Computed values

Task: estimate the r2SCAN meta-GGA result for Pmc21 MgZnO₂ doped with 1.3×10^21 cm^-3 Ga on Mg sites (6.25% substitution) (ordered alloy, periodic array of neutral dopants, at the undoped r2SCAN lattice, site symmetry m) (remark: not checked against measurements).
Answer: mean nearest-neighbor distance of Ga 1.881 Å, shortest nearest-neighbor distance of Ga 1.877 Å, longest nearest-neighbor distance of Ga 1.886 Å, displacement of Ga from the lattice site 0.02 Å and mean nearest-neighbor distance of the replaced atom in the undoped host 1.964 Å